Compound  Symmetry  System  measured  Theory  Bulk modulus B_0 [GPa]
ScInN₂  No. 31  -  -  DFT-PBEsol  141
sodium lanthanum sulfide  No. 166  at a pressure of 4.5 GPa  -  MACE-MPA-0 (machine-learned potential)  54
fluorite-type nickel disilicide  -  -  -  DFT-PBE  144
AgCu2In  P4/mmm  -  -  DFT-PBE  100
La₂YLuO₆  No. 6  -  -  SevenNet-0 (machine-learned potential)  82
Hf₃Ge₃N₈  No. 166  -  -  PET-OMAD-S (machine-learned potential)  216
MgAl₂ZrO₆  No. 123  -  -  DFT-PBEsol  210
In₅Al₂Sb₇  No. 160  -  -  MACE-MPA-0 (machine-learned potential)  42
NbRu₂  No. 227  -  -  PET-OMat-S (machine-learned potential)  249
zinc germanium nitride  No. 166  -  -  PET-OMAD-S+D3(BJ) (machine-learned potential)  218
rock salt calcium sulphide  -  -  bulk modulus 56.7 GPa (298 K, isothermal)  DFT-PBEsol  62
InAlPAs  Pmm2  -  -  DFT-PBE  64